Computed values

Crystal  Space group  Case  Theory  Remark  Result
rhombohedral lead hafnium oxide (PbHfO3)  R3c  -  r2SCAN  -  hydrogenic acceptor ionization energy EA 7.75 meV; effective acceptor Bohr radius aA 14.4 Å; hydrogenic donor ionization energy ED 1.80 meV; effective donor Bohr radius aD 64.6 Å; static relative permittivity εr screening a point charge 62.9
RbMoO2(AsO4)  Fddd  -  r2SCAN  -  density 4.03 g/cc; signed distance to the hull of all other phases (positive above) -2 meV atom⁻¹; cohesive energy per atom 4.80 eV atom⁻¹
cubic AuInGa intermetallic  F-43m  -  r2SCAN+rVV10  -  density 10.00 g/cc; signed distance to the hull of all other phases (positive above) 35 meV atom⁻¹; cohesive energy per atom 3.38 eV atom⁻¹; N(EF) 0.30 per eV per atom
La6Ni8H  C2  no spin  r2SCAN  -  mean atomic volume 20 Å³/atom
orthorhombic DyThAsS2  Pnma  spin-restricted  r2SCAN  -  mean atomic volume 24 Å³/atom
BP grown at 975 °C and anion share 0.5 with Be and N doping concentrations of 10^19 and 10^18.5 cm⁻³  -  -  Ours   (r2SCAN)  -  log₁₀ of the valence-band hole concentration in cm⁻³ 18.78; supersaturation expressed as a chemical potential difference 1.63 eV
Li-doped (10^18 cm⁻³) ZnSe alloyed with 20% MgSe and grown at 1000 °C with an anion share of 1  -  -  Ours   (r2SCAN)  -  log₁₀ of the valence-band hole concentration in cm⁻³ 17.62; solid solubility as log10(atoms/cm³) 20.66; supersaturation expressed as a chemical potential difference -1.02 eV
Nb Σ3(111) GB + C  -  -  PBE  -  E_seg -0.498 eV per solute; GB embrittlement potency -0.758 eV per solute; weakest-bound solute segregation energy -0.498 eV; grain boundary expansion 0.266 Å
trigonal cesium calcium telluride (Cs2CaTe2)  P-3m1  (11-21) surface  r2SCAN+rVV10  perhaps lowered by a distortion  surface energy σ 0.1 J/m²
CaGeCl4  P2/c  -  HSE06  -  calculated smallest valence-to-conduction band separation at the same k-point 4.31 eV
3C-AlN (20 µm thick, doping 2e15 cm⁻³)  -  -  Golden-rule ionisation rates on PBE orbitals with energies corrected to HSE06  -  hole ionisation threshold energy 5.32 eV
AlIn3PAs3 on AlIn3As4 at +0.25% strain, cation first, with Ge–Ge pairs  -  -  Ours   (LDA)  positive if it keeps its carrier in the second material  ΔEv 0.370 eV; CBM offset -0.193 eV
tetragonal calcium tin selenide (Ca4SnSe5)  I4  -  r2SCAN  -  mean atomic volume 27 Å³/atom
monoclinic NbSe2Cl2  C2/m  -  r2SCAN+rVV10  -  enthalpy of formation -1.2 eV atom⁻¹
Si: silicon with 2 C and 2 O added, structure ea9b33  -  -  Ours   (PBEsol)  -  energy relative to the initial configuration -0.02 eV
Hf2Sb  C2/m  (001) surface  r2SCAN+rVV10  -  surface energy σ 1.1 J/m²